## K₃BaY₃Te₇ (P3m1)
r²SCAN results
remark: the crystal is unstable
energy of decomposition releasing solid tellurium: 3.05 eV per Te atom